Simulation summary

With r²SCAN, we obtain for CaSnP4O12 (C2/c) a per-atom electron population of the occupied Sn(5s) states of 1.9, a VBM-referenced center of mass of the occupied Sn 5s partial DOS of -3.29 eV, a per-atom electron population of the occupied Sn(5p) states of 0.8, a VBM-referenced center of mass of the occupied Sn 5p partial DOS of -5.27 eV, a per-atom electron population of the occupied P(3p) states of 1.1 and a VBM-referenced center of mass of the occupied P 3p partial DOS of -6.81 eV.
With r²SCAN, we obtain for Bi3InO7 (C2221) a per-atom electron population of the occupied Bi(6s) states of 1.6, a VBM-referenced center of mass of the occupied Bi 6s partial DOS of -9.05 eV, a per-atom electron population of the occupied Bi(6p) states of 1.3, a VBM-referenced center of mass of the occupied Bi 6p partial DOS of -4.43 eV, a per-atom electron population of the occupied In(5s) states of 0.5 and a VBM-referenced center of mass of the occupied In 5s partial DOS of -5.48 eV.
With r²SCAN, we obtain for CeRhPbH2 (P63/mmc) a per-atom electron population of the occupied Pb(6s) states of 1.5, a barycentre of the filled part of the Pb 6s band referenced to the Fermi energy of -9.10 eV, a per-atom electron population of the occupied Pb(6p) states of 2.5, a barycentre of the filled part of the Pb 6p band referenced to the Fermi energy of -2.58 eV, a per-atom electron population of the occupied H(1s) states of 1.1 and a barycentre of the filled part of the H 1s band referenced to the Fermi energy of -5.20 eV.
Calculations on RbMn2Ti2O7 (Imm2) with r²SCAN+U yield a per-atom electron population of the occupied O(2p) states of 5.0 and a barycentre of the filled part of the O 2p band referenced to the Fermi energy of -4.54 eV.
Calculations on Ce2EuS2F4 (I4/mmm) with r²SCAN yield a per-atom electron population of the occupied Ce(5d) states of 1.2, a barycentre of the filled part of the Ce 5d band referenced to the Fermi energy of -4.86 eV, a per-atom electron population of the occupied Ce(4f) states of 1.2, a barycentre of the filled part of the Ce 4f band referenced to the Fermi energy of -1.01 eV, a per-atom electron population of the occupied Eu(5d) states of 0.7 and a barycentre of the filled part of the Eu 5d band referenced to the Fermi energy of -7.92 eV.
With r²SCAN, we obtain for CaCuSi (P-6m2) a per-atom electron population of the occupied Cu(3d) states of 9.7, a barycentre of the filled part of the Cu 3d band referenced to the Fermi energy of -3.34 eV, a per-atom electron population of the occupied Si(3p) states of 3.8 and a barycentre of the filled part of the Si 3p band referenced to the Fermi energy of -2.12 eV.
With r²SCAN+rVV10, we obtain for C11H16O2S5 (P21) a per-atom electron population of the occupied C(2p) states of 2.8, a VBM-referenced center of mass of the occupied C 2p partial DOS of -5.60 eV, a per-atom electron population of the occupied H(1s) states of 0.7, a VBM-referenced center of mass of the occupied H 1s partial DOS of -5.61 eV, a per-atom electron population of the occupied O(2p) states of 4.4 and a VBM-referenced center of mass of the occupied O 2p partial DOS of -4.01 eV.
With r²SCAN, we obtain for V3Ni4P4 (Pm) a per-atom electron population of the occupied V(3d) states of 4.0, a barycentre of the filled part of the V 3d band referenced to the Fermi energy of -2.28 eV, a per-atom electron population of the occupied Ni(3d) states of 8.8, a barycentre of the filled part of the Ni 3d band referenced to the Fermi energy of -2.87 eV, a per-atom electron population of the occupied P(3p) states of 3.8 and a barycentre of the filled part of the P 3p band referenced to the Fermi energy of -5.12 eV.
Calculations on La3YSb2 (Immm) with r²SCAN+rVV10 yield a per-atom electron population of the occupied La(5d) states of 2.3, a barycentre of the filled part of the La 5d band referenced to the Fermi energy of -1.71 eV, a per-atom electron population of the occupied La(4f) states of 0.1, a barycentre of the filled part of the La 4f band referenced to the Fermi energy of -1.54 eV, a per-atom electron population of the occupied Y(4d) states of 2.1 and a barycentre of the filled part of the Y 4d band referenced to the Fermi energy of -1.47 eV.
Calculations on AcAl2AmO6 (P42/ncm) with r²SCAN yield a per-atom electron population of the occupied Al(3p) states of 0.6, a VBM-referenced center of mass of the occupied Al 3p partial DOS of -5.56 eV, a per-atom electron population of the occupied Ac(6d) states of 1.1, a VBM-referenced center of mass of the occupied Ac 6d partial DOS of -4.35 eV, a per-atom electron population of the occupied Ac(5f) states of 0.5 and a VBM-referenced center of mass of the occupied Ac 5f partial DOS of -3.97 eV.
With r²SCAN, we obtain for Cr4InAlC2 (P-6m2) a per-atom electron population of the occupied Al(3p) states of 2.2, a barycentre of the filled part of the Al 3p band referenced to the Fermi energy of -3.37 eV, a per-atom electron population of the occupied C(2p) states of 3.3 and a barycentre of the filled part of the C 2p band referenced to the Fermi energy of -4.64 eV.
With r²SCAN, we obtain for Ni4Al3Ge (R3) a per-atom electron population of the occupied Ge(4p) states of 3.0 and a barycentre of the filled part of the Ge 4p band referenced to the Fermi energy of -5.09 eV.
With r²SCAN+U+rVV10, we obtain for Sn2VF6 (C2/m) a per-atom electron population of the occupied Sn(5s) states of 1.7, a VBM-referenced center of mass of the occupied Sn 5s partial DOS of -5.63 eV, a per-atom electron population of the occupied Sn(5p) states of 0.9, a VBM-referenced center of mass of the occupied Sn 5p partial DOS of -6.13 eV, a per-atom electron population of the occupied V(3d) states of 3.4 and a VBM-referenced center of mass of the occupied V 3d partial DOS of -0.84 eV.
Calculations on NaCdBi (P63mc) with r²SCAN+rVV10 yield a per-atom electron population of the occupied Cd(4d) states of 10, a barycentre of the filled part of the Cd 4d band referenced to the Fermi energy of -9.37 eV, a per-atom electron population of the occupied Bi(6s) states of 1.9, a barycentre of the filled part of the Bi 6s band referenced to the Fermi energy of -11.11 eV, a per-atom electron population of the occupied Bi(6p) states of 4.5 and a barycentre of the filled part of the Bi 6p band referenced to the Fermi energy of -2.40 eV.
With r²SCAN+U, we obtain for BiZnCrO5 (P21/c) a per-atom electron population of the occupied Cr(3d) states of 3.9, a VBM-referenced center of mass of the occupied Cr 3d partial DOS of -4.69 eV, a per-atom electron population of the occupied O(2p) states of 4.9 and a VBM-referenced center of mass of the occupied O 2p partial DOS of -4.03 eV.
Calculations on Rb2MnTe2 (Ibam) with r²SCAN+rVV10 yield a per-atom electron population of the occupied Te(5p) states of 5.2 and a VBM-referenced center of mass of the occupied Te 5p partial DOS of -1.33 eV.
Calculations on Sr2Pd7ZnP3 (I-4m2) with r²SCAN yield a per-atom electron population of the occupied Pd(4d) states of 9.4, a barycentre of the filled part of the Pd 4d band referenced to the Fermi energy of -3.11 eV, a per-atom electron population of the occupied Zn(3d) states of 10, a barycentre of the filled part of the Zn 3d band referenced to the Fermi energy of -7.00 eV, a per-atom electron population of the occupied P(3p) states of 3.9 and a barycentre of the filled part of the P 3p band referenced to the Fermi energy of -3.68 eV.
With r²SCAN+U, we obtain for Cs2TlNiOF5 (I4mm) a per-atom electron population of the occupied Cs(5p) states of 5.9, a VBM-referenced center of mass of the occupied Cs 5p partial DOS of -6.17 eV, a per-atom electron population of the occupied Tl(6s) states of 0.8, a VBM-referenced center of mass of the occupied Tl 6s partial DOS of -5.68 eV, a per-atom electron population of the occupied Tl(6p) states of 0.6 and a VBM-referenced center of mass of the occupied Tl 6p partial DOS of -4.41 eV.
Calculations on Pt3Ag2Au (P-3m1) with r²SCAN yield a per-atom electron population of the occupied Pt(5d) states of 9.1, a barycentre of the filled part of the Pt 5d band referenced to the Fermi energy of -2.80 eV, a per-atom electron population of the occupied Ag(4d) states of 9.8, a barycentre of the filled part of the Ag 4d band referenced to the Fermi energy of -4.45 eV, a per-atom electron population of the occupied Au(5d) states of 9.7 and a barycentre of the filled part of the Au 5d band referenced to the Fermi energy of -4.21 eV.
With r²SCAN, we obtain for Y3MgCo2 (P4/mmm) a per-atom electron population of the occupied Y(4d) states of 2.4, a barycentre of the filled part of the Y 4d band referenced to the Fermi energy of -1.56 eV, a per-atom electron population of the occupied Co(3d) states of 7.8 and a barycentre of the filled part of the Co 3d band referenced to the Fermi energy of -1.79 eV.
With r²SCAN, we obtain for La3AgAl3Sn2 (P-62m) a per-atom electron population of the occupied Al(3p) states of 2.1, a barycentre of the filled part of the Al 3p band referenced to the Fermi energy of -2.72 eV, a per-atom electron population of the occupied Sn(5s) states of 1.3, a barycentre of the filled part of the Sn 5s band referenced to the Fermi energy of -7.43 eV, a per-atom electron population of the occupied Sn(5p) states of 2.7 and a barycentre of the filled part of the Sn 5p band referenced to the Fermi energy of -2.20 eV.
Calculations on La2P3N7 (C2/c) with r²SCAN yield a per-atom electron population of the occupied La(5d) states of 1.3, a VBM-referenced center of mass of the occupied La 5d partial DOS of -2.76 eV, a per-atom electron population of the occupied La(4f) states of 0.2, a VBM-referenced center of mass of the occupied La 4f partial DOS of -1.71 eV, a per-atom electron population of the occupied P(3p) states of 1.4 and a VBM-referenced center of mass of the occupied P 3p partial DOS of -6.31 eV.
With r²SCAN+rVV10, we obtain for Ba2SbO2SI (P21/m) a per-atom electron population of the occupied Ba(5p) states of 5.9, a VBM-referenced center of mass of the occupied Ba 5p partial DOS of -11.47 eV, a per-atom electron population of the occupied Sb(5s) states of 1.4, a VBM-referenced center of mass of the occupied Sb 5s partial DOS of -6.69 eV, a per-atom electron population of the occupied Sb(5p) states of 1.9 and a VBM-referenced center of mass of the occupied Sb 5p partial DOS of -3.16 eV.
Calculations on ScPd3Au4 (Immm) with r²SCAN yield a per-atom electron population of the occupied Sc(3d) states of 1.7, a barycentre of the filled part of the Sc 3d band referenced to the Fermi energy of -2.97 eV, a per-atom electron population of the occupied Pd(4d) states of 9.4, a barycentre of the filled part of the Pd 4d band referenced to the Fermi energy of -2.68 eV, a per-atom electron population of the occupied Au(5d) states of 9.7 and a barycentre of the filled part of the Au 5d band referenced to the Fermi energy of -4.36 eV.